compound  space group  system  method  remark  result
P at the Cu(111)/Ta-terminated rock-salt TaN(111) coincidence interface  -  one solute atom per 0.72 nm², matched at 13:9 surface cells, rotated by 13.9°, TaN strained by -2.3% and -2.3%  DFT-r2SCAN  not checked against measurements; an idealized interface, with no sites tried inside the TaN; the partner has distorted; the conductor would break within itself first  solute free-surface segregation energy, TaN fracture surface vs bulk Cu substitutional site (negative if favourable) -2.75 eV
the reaction Si2H6* → 2 SiH3* on Ru(10-15) precovered with 2.4 Me-amd per nm²  -  1.69 nm² cell, Me-amd: N,N'-dimethylacetamidinate  optB88-vdW//rev-vdW-DF2  the same calculation in rev-vdW-DF2 missed its lab check on clean surfaces' barriers; an adsorbed state may be short-lived; the barrier may be far too high, as the path may not begin at the reactant's lowest pose; only an estimate, as no saddle converged  reverse activation barrier from the separately adsorbed products 1.29 eV
vertical heterostructure of one ZrS2 monolayer on one polar α-In2Se3-type Ga2Se3 monolayer  -  1×1 on 1×1 cells, the polar layer strained to fit, the polar layer's dipole away from ZrS2, which lies on its sixfold side  HSE06-D3(BJ) on r²SCAN+rVV10 geometries  not checked against measurements  electrostatic potential step ΔV (upper minus lower vacuum) -1.406 V
ZrHfO4  Pc  Ta–vacancy complex (TaHf–VO), polar orthorhombic phase, Hf and Zr in alternate (001) planes, charge -3, on the O site with 2 Zr at 2.04 to 2.16 Å and 1 Hf at 2.13 Å, atom: O with 1 Ta at 2.07 Å, 1 Zr at 2.08 Å and 1 Hf at 2.11 Å, 2.1 Å from the defect  PBEsol ΔSCF on r²SCAN geometries  such values missed their lab check  O 1s BE shift referenced to the same crystallographic site in the pristine host -0.50 eV; O 1s BE shift referenced to the mean over O sites in the pristine host -0.73 eV
N(CH3)4⁺-assisted Si–Ge cleavage by aqueous OH⁻ in the SiH(GeH3)(OH)-GeH3 model of SiGe  -  3 further explicit waters, etchant at 1 mol/L, its parts already together, associative path  LC-ωPBE-D3(BJ)/SMD//B3LYP-D4  this method missed its lab check  ΔG(separated reactants → reactant complex) at 25 °C -21.2 kJ mol⁻¹; first transition-state free energy referenced to the reactants at infinite separation (silicon–oxygen bond formation, 25 °C) 43.1 kJ mol⁻¹; Gibbs free energy at 25 °C of adduct intermediate Int1 referenced to the infinitely separated reactants 12.8 kJ mol⁻¹; ΔG(IM2) relative to isolated reactants (bond cleaved, new group on central atom, T = 25 °C) -15.1 kJ mol⁻¹; free energy of the third activated complex (H transfer) relative to the sum of the individual reactant free energies at 25 °C -10.5 kJ mol⁻¹; ΔG of the product complex vs. separated reactants (25 °C) -84.5 kJ mol⁻¹
amorphous In-Ga-O with In:Ga = 3:1  -  In atom (bonded to 5 O at 2.10 to 2.19 Å), defect-free, quenched sample 6  DFT-r2SCAN  such values missed their lab check, which had only other elements; a learned potential made the glass  ¹¹⁵In quadrupolar coupling constant C_Q 272 MHz; EFG asymmetry parameter η 0.31
tetragonal Ti2CN  I4_1/amd  F bound to the C vacancy, F next to 6 Ti, one N atom moved from its own site to a site of C  RPBE on rescaled r²SCAN geometries  not checked against measurements; the lowest interstitial has a host atom off its site, which may take a high barrier to reach; in the undisturbed crystal it would dissolve less, bind to vacancies much more strongly and perhaps move faster; the lone vacancy reconstructs, with one N atom moved from its own site to a site of C  vacancy trapping energy of interstitial fluorine neglecting zero-point energy (positive when trapping is favorable) 4.35 eV; F–vacancy binding energy (relative to interstitial F, positive for attraction, with r2SCAN ZPE correction) 4.36 eV
amorphous In-Ga-Zn oxide (In:Ga:Zn = 2:1:3)  -  Ga atom (bonded to 4 O at 1.82 to 1.92 Å), defect-free, quenched sample 7  HSE06 on r²SCAN geometries  such values missed their lab check; a learned potential made the glass  ⁷¹Ga quadrupolar coupling constant C_Q 21.8 MHz
MoN  Pnma  F trapped at a vacancy of Mo, F next to 2 Mo and 3 N, host N displaced off the lattice sites  DFT-r2SCAN  -  q_Bader(F) -0.70 e; F Bader volume 9.0 Å^3
bare TiN(100)  -  C atom (in C5H5Ni; bonded to H, 2 C and Ni; one of 5 alike) of reacted NiCp2 (split into C5H5Ni (on N) and C5H5 (on Ti)), coverage 0.86 per nm²  RPBE ΔSCF on r²SCAN+rVV10 geometries  its lab check passed, but had no case like this; other products may be lower  BE(C 1s) relative to the Fermi edge with single-line experimental calibration 284.84 eV
product complex of the gas-phase protolysis Ta((CH3)3CN)(N(CH3)2)3 + H2O2 → Ta((CH3)3CN)(N(CH3)2)2(OOH) + HN(CH3)2  -  singlet  ωB97M-V//ωB97X-D3(BJ)  not checked against measurements  enthalpy relative to the separated reactants at 298 K -131.1 kJ mol⁻¹
hexagonal La2O3(0001) hydroxylated to 10.0 OH groups per nm²  -  band of the bend of OH bonded to two La (the highest in wavenumber of 3 such; one mode per cell) at the reacting site before the step O-H* + MoO2Cl2 → O-MoO2Cl* + HCl, 1.2 nm² cell  r²SCAN+rVV10  such values missed their lab check in r2SCAN+rVV10; one of several forms of this termination  harmonic vibrational frequency 750 cm-1; ω_harm (D in place of H) 542 cm-1
4H-SiC  -  Mg–F complex (Mg_Si–F_i), on the quasi-cubic site of Si, net spin 1 μB at charge 0 and 0 μB at charge -1  DFT-r2SCAN  one vibration describes it poorly; other motions may carry the capture; the carrier moves to other atoms on the way, and a lower barrier may exist; such barriers missed their lab check, and real ones can be far lower  Marcus barrier height for hole trapping at the defect with charge -1 0.13 eV
Cl_O defect in a-In-Ga-Zn-O with a cation ratio of In:Ga:Zn = 3:2:1  -  at an O site originally bonded to Ga at 1.97 Å, In at 2.12 Å, In at 2.19 Å, In at 2.22 Å  DD-PBE0  a learned potential made the glass; not checked against measurements; one site in one model  Fermi level, counted upwards from the conduction band minimum, at which the ion takes two electrons and parts into a neutral O vacancy and a distant ion (charge +1) -0.10 eV
first intermediate along the reaction coordinate for breaking the Si-N bond of Si(OH)F2-NHSiH3 (a cluster representing silicon nitride) with H2F3⁻ in aqueous medium  -  3 further explicit waters, etchant at 1 mol/L, associative path; at this point: adduct  ωB97M-V/SMD//B3LYP-D4  -  Wiberg bond index of the Si–N bond to the leaving group 0.77; IAO partial charge of the central Si 1.96 e; IAO atomic charge on the departing N atom -1.20 e
amorphous In-Zn-O with In:Zn = 2:1  -  In atom (bonded to 6 O at 2.07 to 2.27 Å), defect-free, quenched sample 5  HSE06 on r²SCAN geometries  such values missed their lab check, which had only other elements; a learned potential made the glass  ¹¹⁵In quadrupolar coupling constant C_Q -238 MHz
O_i near the SiO2/Si(001) interface, biaxially stretched by 1.5%  -  5.1 Å into the amorphous SiO2 from interface 2, bonded to 1 O + 1 Si at charge 0, bonded to 2 Si at charge -2, Fermi level at the VBM of Si, against O2 molecules  DFT-HSE06  one site in one model; not converged with the cell's size; its depth differs with its charge; not checked against measurements  defect formation energy in charge state -2 2.37 eV
gas-phase oxidative-addition pathway from Mo(CH2CHCHCH2)2 + CH3CH2I to Mo(CH2CHCHCH2)2(C2H5)I  -  -  ωB97X-D3(BJ)  the path may end in a higher isomer of the product  Hirshfeld partial charge on Mo in the reaction product 0.49 e
gas-phase oxidative-addition pathway from Pt(CH3)2(CO)2 + HI to PtH(CH3)2I(CO)2  -  -  ωB97X-D3(BJ)  -  S(TS) − S(separated reactants) at 298 K and 1 bar on the singlet spin surface -147.2 J/(mol K); ΔE_ZPE (singlet TS minus separated reactants) 3.1 kJ mol⁻¹
F diffusion along the coincidence interface of Rh(111) with TiN(001)  -  matched at 16:11 surface cells, rotated by 4.3°, TiN strained by 2.4% and -0.8%  DFT-PBEsol  the same calculation in r2SCAN missed its lab check; an idealized interface  E_segr vs the solute in its ground-state site in bulk Rh (<0 = bound) -2.59 eV
TS for the homogeneous vapor-phase exchange of ligands that converts GeH4 and SiCl4 into GeH3Cl and SiHCl3  -  singlet path  ωB97X-D3(BJ)  -  imaginary frequency magnitude 264 cm-1; d(Ge–Si) of the additional bond between the reactants 3.08 Å; Mayer bond order of the extra germanium–silicon bond connecting the two reactant fragments 0.13; Hirshfeld partial charge summed over the first reactant's atoms 0.14 e
anatase-phase TiO2 (space group I41/amd) with 1.56% of the O atoms replaced by Cl (9.1×10²⁰ cm⁻³)  -  periodic array of neutral dopants, at the undoped r2SCAN lattice, site symmetry m, no spin-orbit coupling  TASK on r²SCAN geometries  the same calculation in HSE06 missed its lab check; another form is close in energy, and other methods may prefer it  electron effective mass from the plasma frequency (undoped host, rigid bands, same n) 0.911 m_0; rigid-band unscreened plasma energy of the pristine host at equal electron density 1.18 eV
NiAl(001)/PbZr0.5Ti0.5O3(001)/NiAl(001) capacitor (P4mm film, Ni-terminated electrodes) under short-circuit boundary conditions  -  16 cation planes thick, ending in (Zr,Ti)O2 below and PbO above, ordered alloy, CsCl-type NiAl strained to fit the film, abrupt single-domain model, polarized away from the top interface  LDA on r²SCAN+rVV10 geometries  the same calculation in HSE06 missed its lab check; carriers spilled into the film in r2SCAN+rVV10, so barriers and fields reflect a pinned band edge, not the interface  electron Schottky barrier height with polarization pointing away from the interface 1.37 eV; Φn (P pointing toward the interface) -0.22 eV; hole injection barrier at the electrode from which the polarization points away 0.99 eV; EF − EV at the interface that the polarisation points towards 2.59 eV
HF2⁻-mediated Ge–O bond scission in the GeO2 model cluster Ge(OH)3-OGe(OH)3 in water  -  no further explicit waters, etchant at 1 mol/L, associative path  ωB97M-V/SMD//B3LYP-D4  this method missed its lab check; the vibrations don't confirm a saddle; with so few waters the barrier may be far off  gas-phase electronic contribution to ΔG‡ at 25 °C 81.9 kJ mol⁻¹; implicit solvation term in ΔG‡ (25 °C) -49.2 kJ mol⁻¹; ZPE correction to the activation free energy at 25 °C 0.5 kJ mol⁻¹; thermal enthalpy correction to ΔG‡ (excluding ZPE) at 25 °C -0.4 kJ mol⁻¹; −TΔS contribution to ΔG‡ at 25 °C 0.2 kJ mol⁻¹